Q: What does RPBE//r2SCAN+rVV10 give for the reaction SiHCl3(g) → SiCl3* + H* (dissociative adsorption; SiCl3 goes to the C atom and H to the Si atom) at an atom of a step's edge and a top atom bonded to it (bare Si and bare C) on stepped (000-1) surface of 4H-SiC (bilayer step height), all other surface sites capped by H (A = 2.62 nm² per surface cell) (remark: r2SCAN+rVV10 missed its lab check on barriers)?
A: The transition-state energy relative to the adsorbed state is 0.22 eV, the E_TS relative to separated reactants is 0.44 eV, the barrier for the reverse reaction is 2.48 eV and the max(E_j − E_i) over all states i and later states j of the reaction path is 0.44 eV.

Q: What does ωB97M-V//ωB97X-D3(BJ) give for the gas-phase dissociative electron attachment e⁻ + Nb(NtBu)(NEt2)2 → Nb(NEt2)2 + NtBu⁻ (remark: not checked against measurements)?
A: The thermochemical reaction threshold ΔE(0 K) is 5.07 eV.

Q: What does r²SCAN give for a Si dangling bond (backed by two Si and one O) with added OH near the interface of HfO2/SiO2 on Si(001) (0.6 Å into the Si from interface 1, the upper (001) face of Si against SiO2) (remark: one site in one model; shallow levels aren't counted; a lower structure may be missing)?
A: The stable charge q for E_V ≤ E_F ≤ E_C of Si is 0.00 e.

Task: estimate the r2SCAN with HSE06 band edges result for Li on Ge's site in GeSi3 [P-4m2] (an ordered alloy) (remark: a charge may not be stable; a further charge may be stable; this method missed its lab check).
Answer: lower limit of the stable charge states -2 e

Q: What does r2SCAN + Boltzmann transport with a constant relaxation time give for LaPd2As2 [No. 139] (r2SCAN-optimized geometry) (remark: this method missed its lab check on Hall coefficients for a constant mean free path)?
A: The low-field Hall coefficient R_0 for H ∥ a at T = 295 K is 1.84 ×10⁻¹⁰ m³/C, the low-field ordinary Hall coefficient R_H at 295 K for B ∥ c is 0.582 ×10⁻¹⁰ m³/C and the ordinary ⟨R_H⟩ (295 K, B → 0, orientation average) is 1.42 ×10⁻¹⁰ m³/C.

Q: What does r2SCAN with HSE06 band edges give for a rhenium dopant on a zirconium site in t-zirconium dioxide?
A: The no-phonon line energy for electron trapping by the defect in charge state +2 is 3.10 eV, the Franck-Condon shift d_FC for capture of an electron by a center of charge +2 is 0.96 eV, the mean phonon energy ħω for electron capture at q = +2 is 74 meV, the classical nonradiative multiphonon (NMP) barrier for electron capture in charge state +2 is 1.20 eV and the luminescence band width at 300 K for capture of an electron by the defect with charge +2 is 0.66 eV.

Task: estimate the r²SCAN result for a Ga atom (bonded to 4 O; 3.81 Å from the defect) at interstitial H (charge -1; as H on metal; nearest metals Ga at 1.6 Å, In at 2.9 Å, Zn at 2.9 Å, In at 3.1 Å and Zn at 3.1 Å) in low-density amorphous InGaZnO4 (4.75 g/cm³) (remark: such values missed their lab check; a learned potential made the glass; the structure isn't a minimum in HSE06; usually not the lowest form at this charge; includes a lasting rearrangement of the glass).
Answer: quadrupole interaction constant C_Q of the ⁷¹Ga nucleus -17.3 MHz and electric field gradient asymmetry parameter 0.88

Task: estimate the r2SCAN-D4//ωB97X-D3(BJ) result for the gas-phase ion-pair formation e⁻ + Al(tBu)2 → Al(tBu)⁺ + tBu⁻ + e⁻ (remark: not checked against measurements).
Answer: thermochemical reaction threshold ΔE(0 K) 8.38 eV

Task: estimate the r2SCAN-D4//ωB97X-D3(BJ) result for gas-phase ICl2 fragmenting into ICl and atomic chlorine (remark: not checked against measurements).
Answer: bond cleavage energy at 0 K 1.28 eV

Task: estimate the ωB97M-V//ωB97X-D3(BJ) result for the gas-phase dissociation ZnCl2(SMe2)⁺ (in loosely held pieces) → ZnCl2⁺ + Me2S (remark: not checked against measurements).
Answer: E_diss at 0 K 3.53 eV

Q: What does r2SCAN+rVV10 give for the etch step (*O)3SiH + HF(g) + H2O(g) → (*O)3SiF + H2(g) + H2O(g) (HF replacing H, with H2O as the proton's relay) on α-cristobalite SiO2(101) with 4.9 Si-H per nm² (simulation cell of 1.63 nm²)?
A: The barrier ZPE correction (referenced to the adsorbed initial state) is -0.06 eV, the ZPE correction to the transition-state energy relative to the separated reactants is 0.11 eV, the zero-point contribution to the pre-reaction co-adsorption energy of the two molecules is 0.17 eV and the zero-point energy correction to the reaction energy from separated reactants to separated products is -0.14 eV.

Q: What does PBE0-D3(BJ)/SMD//B3LYP-D4 with no outer waters give for the aqueous conversion of [In(C4H5O4)(OH)(H2O)4]⁺ (octahedral, singlet, ligand bound by 1 carboxyl O, protonated at carboxyl O) to [In(C4H5O4)(OH)(H2O)3]⁺ (octahedral, singlet, ligand bound by 2 carboxyl O, protonated at carboxyl O) (balanced by liquid water; ligand, in any protonation state: succinate) (remark: not checked against measurements)?
A: The ΔG°(25 °C) is -2.9 kJ mol⁻¹.